Calculated properties

Q: What does r2SCAN, static, by perturbation theory give for ZnSeS2 (Ama2)?
A: The powder average of the second-order non-linear coefficient d at zero frequency is 32.11 pm/V and the largest static nonlinear optical coefficient d for parallel polarisations is 57.28 pm/V.

Q: What does r2SCAN, static, by perturbation theory give for NaCdBS3 (Cc)?
A: The powder average of the second-order non-linear coefficient d at zero frequency is 11.95 pm/V and the largest static nonlinear optical coefficient d for parallel polarisations is 23.12 pm/V.

Q: What does r2SCAN, static, by perturbation theory give for ZnGa10Al2As2Se13 (Cm)?
A: The powder average of the second-order non-linear coefficient d at zero frequency is 34.49 pm/V and the largest static nonlinear optical coefficient d for parallel polarisations is 44.54 pm/V.

Task: estimate the r2SCAN, static, by perturbation theory result for lithium strontium vanadate (LiSrVO$_4$) (I-4).
Answer: powder average of the second-order non-linear coefficient d at zero frequency 3.52 pm/V and largest static nonlinear optical coefficient d for parallel polarisations 4.80 pm/V

Task: estimate the r2SCAN, static, by perturbation theory result for ScAsS$_3$ (Cmc2$_1$).
Answer: powder average of the second-order non-linear coefficient d at zero frequency 23.18 pm/V and largest static nonlinear optical coefficient d for parallel polarisations 39.28 pm/V

Task: estimate the r2SCAN, static, by perturbation theory result for Rb2Mo3O9(SeO3) (P31c).
Answer: powder average of the second-order non-linear coefficient d at zero frequency 7.58 pm/V and largest static nonlinear optical coefficient d for parallel polarisations 10.39 pm/V

Task: estimate the r2SCAN, static, by perturbation theory result for bismuth vanadium tetraoxide (BiVO$_4$) (Pnc2).
Answer: powder average of the second-order non-linear coefficient d at zero frequency 12.57 pm/V and largest static nonlinear optical coefficient d for parallel polarisations 16.87 pm/V

Q: What does r2SCAN, static, by perturbation theory give for BONH2 (P212121)?
A: The powder average of the second-order non-linear coefficient d at zero frequency is 1.08 pm/V and the largest static nonlinear optical coefficient d for parallel polarisations is 1.48 pm/V.